formula & space group & system & functional & remark & result \\
\hline
La2MnZnAs2S2 & P-4m2 & +1% biaxial strain in the (100) plane & LDA & - & calculated band gap 0.00 eV \\
Ba$_3$HfZr$_2$Sb$_6$ (barium hafnium zirconium antimonide) & C2/m & - & LDA & doubtful: it includes the strain energy of another functional's geometry & formation energy -0.80 eV per atom \\
CaHgAs (calcium mercury arsenide) & C2/m & - & PBEsol & - & formation energy -0.71 eV per atom \\
Hf$_2$NbMo$_3$ intermetallic & R$\bar{3}$m & under biaxial strain of -2% in the (0001) plane & HSE06 & - & volume 17.8 Å³ per atom \\
ScOs2 & Fd-3m & - & PBEsol & - & volume 16.3 Å³ per atom \\
Au$_4$Ag$_2$Bi$_3$ intermetallic & C2/m & lattice parameters set to Au$_4$Ag$_2$In$_3$ values & r²SCAN & - & density of states within about 0.2 eV of the Fermi level 0.338 states/eV per atom \\
Sr$_3$V$_2$O$_8$ (strontium vanadium oxide) & C2/m & - & PBEsol & doubtful: it relaxed to a cell whose proportions differ from the given one's by over 8% & formation energy -2.96 eV per atom \\
TiVCr$_2$N$_4$ (titanium vanadium chromium nitride) & Pmm2 & at 1.5 GPa & HSE06 & doubtful & calculated band gap 0.00 eV \\
Nb$_3$SnTe$_6$ (niobium tin telluride) & P6$_3$22 & - & MACE-MPA-0 (machine-learned potential) & - & formation energy -0.40 eV per atom \\
MoMn$_2$AlB$_4$ (molybdenum manganese aluminum boride) & Pmmm & - & MACE-MPA-0 (machine-learned potential) & - & lowest optical phonon at the zone centre (negative if imaginary) 138.5 cm⁻¹ \\
InMnGaBr$_6$ (indium manganese gallium bromide) & P312 & - & PBEsol+DMFT & - & calculated band gap 1.46 eV \\
SOI$_2$ & P2$_1$/m & - & LDA & doubtful & volume 25.3 Å³ per atom \\
SrYLuF$_8$ (strontium yttrium lutetium fluoride) & C2/c & - & r²SCAN & doubtful & hole mass (harmonic mean over directions) 5.511 m_e \\
Co$_2$Mn$_3$ intermetallic & C2/m & - & MACE-MPA-0 (machine-learned potential) & not the ground state & bulk modulus 123 GPa \\
Zr$_2$Cr$_2$CN$_3$ & Imm2 & - & PBEsol & - & density 6.830 g/cm³; mean distance to the nearest neighbour 2.012 Å; lattice constant a 2.984 Å; lattice constant b 11.32 Å; lattice constant c 4.899 Å; mean distance from the Cr site to its 6 nearest neighbours 2.041 Å \\
ScCuPb & P-62m & -1.6% biaxial strain in the (10-10) plane & PET-MAD-S 1.6 (machine-learned potential) & - & volume 19.6 Å³ per atom \\
Pb$_4$SbBr$_5$ & C2/m & - & r²SCAN & - & mean electron effective mass 0.20 electron masses \\
Mn$_3$FePd$_2$Ni$_6$ intermetallic & Pmm2 & - & MACE-MPA-0 (machine-learned potential) & - & lowest optical phonon at the zone centre (negative if imaginary) 94.81 cm⁻¹ \\
Zr$_2$Ag$_2$Ga$_3$Sn intermetallic & Fmmm & - & rMS-RPBEl & doubtful: it includes the strain energy of another functional's geometry & formation energy -0.42 eV per atom \\
ordered In$_{0.6}$Ga$_{0.4}$P & C2 & - & r²SCAN & - & volume 23.4 Å³ per atom \\
Yb$_2$AgAuIn$_4$ intermetallic & Amm2 & uniaxial [010] strain of -3% & PBEsol & - & energy relative to the unstrained cell 3.642 meV/atom; uniaxial stress, positive in tension -1.550 GPa \\
Mn$_2$FePt$_2$CoAl$_2$ & P$\bar{4}$m2 & - & r²SCAN & doubtful: the run may have ended in a false, metastable or unconverged electronic or spin state; without LO-TO splitting & highest zone-center phonon frequency 348 cm⁻¹ \\
NbPtSe$_2$Te$_2$ & P$\bar{3}$m1 & - & r2SCAN+rVV10 & - & elastic constant C33 29.71 GPa; elastic constant C44 17.61 GPa; Poisson's ratio (Hill average) 0.234 \\
Cu$_2$CdSiSe$_2$Te$_2$ & Fmm2 & under biaxial strain of -2.25% in the (100) plane & r2SCAN50 & - & calculated band gap 3.50 eV \\
CrPt intermetallic & Pmma & - & WC & not the ground state; doubtful: it includes the strain energy of another functional's geometry & formation energy -0.19 eV per atom \\
Y2Pt4CdGa & P-3m1 & - & OFR2 & - & formation energy -0.97 eV per atom \\
Ga$_2$SnGeO$_7$ & Cm & - & mBJ & - & mean electron effective mass 0.38 electron masses \\
Ru$_3$Cu$_2$Al$_5$ intermetallic & P2/m & - & LDA (VWN) & - & calculated band gap 0.00 eV \\
Li$_2$BaNb$_2$O$_7$ (lithium barium niobium oxide) & I4/mmm & - & GW (G0W0 from r2SCAN) & - & calculated band gap 2.99 eV \\
Br3F & Cmc21 & - & HSE06+D3 & - & calculated band gap 3.02 eV \\
In$_6$N$_5$As & P31m & uniaxial [11$\bar{2}$0] strain of -1.6% & r²SCAN & - & lattice constant a 6.361 Å; lattice constant c 5.956 Å; density 6.712 g/cm³; mean distance to the nearest neighbour 2.196 Å; shortest distance from As to its first shell of neighbours 2.557 Å; longest distance from As to its first shell of neighbours 2.605 Å \\
Ni2CuAl4 & R-3m & - & r2SCAN+rVV10 & - & volume 14.7 Å³ per atom \\